Calculated properties

| compound | symmetry | system | functional | remark | magnetic moment [Bohr magnetons per atom] |
|---|---|---|---|---|---|
| BaSr2FeO5 | Immm | - | OFR2 | doubtful: the k-mesh, or the interpolation on it, may be too coarse | 0.31 |
| TiCo2Al2 | I4/mmm | - | DFT-LDA | - | 0.51 |
| WNi4 | I4/mmm | on the lattice of WRh4 | PBEsol+SOC | - | 0.31 |
| Nb2MoCo | P4/mmm | - | r²SCAN+rVV10 | - | 0.33 |
| BaCrNiAs2 | I-4m2 | +3.6% biaxial strain in the (100) plane | TASK | doubtful | 0.40 |
| SrMoF6 | C2/m | +0.75% biaxial strain in the (100) plane | GGA-PBEsol | - | 0.25 |
| NbFe5 | F-43m | at 6 GPa | GGA-PBEsol | - | 1.40 |
| Ba2ZrFeO6 | Fm-3m | - | GGA-PBEsol | - | 0.20 |
| Sc2TiSe4 | Cmmm | - | HSE | - | 0.18 |
| PuCl3 | P63/m | - | HSE | - | 1.25 |
| SrMn2Sb2 | P-3m1 | - | r²SCAN | not the ground state; doubtful: it relaxed to a cell whose proportions differ from the given one's by over 8% | 1.98 |
| Ru2Si3 | I4/mmm | - | DFT-LDA | - | 0.00 |
| Pt2NiIn | P4/mmm | - | r²SCAN | - | 0.21 |
| Sc2CoIn | P4/mmm | - | WC | - | 0.18 |
| SrMnRuAs2 | F222 | - | DFT-LDA | not the ground state | 0.00 |
| WNbFe | Imma | - | HISS | - | 0.76 |
| NiWF6 | R-3 | - | PBEsol+SOC | - | 0.02 |
| SrCrF6 | P312 | - | PBEsol+SOC | - | 0.25 |
| GdLiO2 | R-3m | - | PBEsol+SOC | - | 1.74 |
| Ba2SrRuO6 | I4/m | -0.5% biaxial strain in the (001) plane | vdW-DF2 | not the ground state | 0.20 |
| La3Fe6Si2Ge | C2/m | - | GGA-PBEsol | doubtful: it relaxed to a cell whose proportions differ from the given one's by over 8% | 0.61 |
| YMn2Ga2C | P4/mmm | -3% uniaxial strain along [100] | DFT-LDA | - | 0.28 |
| K2YCoO4 | Pm | - | r²SCAN+rVV10 | - | 0.00 |
| CoPtNi2 | P4/mmm | - | SCAN | - | 1.01 |